First-principles data

[PBEsol] S at the Σ13 (431)[-111] symmetric tilt grain boundary in bcc Mo, one segregated atom for every 1.01 nm² of boundary (remark: the same calculation in r2SCAN missed its lab check): lowest segregation energy, referenced to a substitutional site in bulk Mo (negative values favour segregation) = -1.81 eV